crystal	space group	case	method	remark	result
a bilayer of HfSSe (Se-Hf-S from the bottom) on GaSe sliding from AbbA BcA to AbbA CaB stacking	-	sites lettered from the bottom, anions in capitals, strained to a common lattice	rev-vdW-DF2	not checked against measurements	lattice constant 3.728 Å; change in the electrostatic potential step (vacuum above minus below) 102.4 mV; switchable 2D polarization (half the magnitude of the change in the vertical dipole per area) 0.453 pC/m
4H-SiC	P63mc	Ti on Si's site next to interstitial C, 4H polytype, charge -1, spin 1/2, on the quasi-cubic site of Si, about Cs symmetry, nucleus: Si with 4 C at 1.80 to 1.90 Å, 2.62 Å from the atom with the most spin, mean of 2 alike	DD-PBE0 on HSE06 geometries	-	net spin on the atom (in its Voronoi cell) 0.046 electrons
CH3CH(CH3)OH* → CH3C(CH3)OH* + H* on Ru(0001) already carrying 2.9 × 10¹⁴ PF3/cm²	-	1.02 nm² cell	RPBE//rev-vdW-DF2	-	activation barrier from the adsorbed reactant 1.26 eV; energy of the transition state less that on the clean surface, both relative to the gas 0.10 eV
CH2OH(ads) → CHOH(ads) + H(ads) on RuAl(110) with mixed Al/Ru termination	-	-	rev-vdW-DF2	this method missed its lab check	activation barrier from the adsorbed reactant 0.07 eV